unsupported 6-cation-layer ZrO2 (110) slab cleaved from the tetragonal P42/nmc phase, indexing cell 3.6 Å × 3.6 Å × 5.2 Å, NH3 uptake of 2 per 26 Å² per side
functional: PBEsol on r2SCAN+rVV10 geometries
remark: not checked against measurements
parent bulk phase energy with the monoclinic (P21/c) bulk set to zero: 78.7 meV per cation

free-standing (111) slab of polar orthorhombic (Pca21) Hf0.5Zr0.5O2 with 8 cation layers, polarization along the c axis, alternating Hf/Zr layers, bare surfaces
functional: r2SCAN on r2SCAN+rVV10 geometries
remark: not checked against measurements
parent bulk phase energy with the monoclinic (P21/c) bulk set to zero: 54.6 meV per cation
difference in vacuum energy level, positively poled face minus negatively poled face: -3.12 eV

free-standing (111) slab of polar orthorhombic (Pca21) HfO2 with 5 cation layers, polar c axis, 2 NH substituting for O per face in a 45 Å² surface cell
functional: LDA on r2SCAN+rVV10 geometries
remark: not checked against measurements
parent bulk phase energy with the monoclinic (P21/c) bulk set to zero: 48.6 meV per cation